DFT results

V2Ru3 [I4/mmm] was studied in LDA, where its D(E) averaged from about 0.2 eV below to about 0.2 eV above EF equals 0.893 states/eV per atom.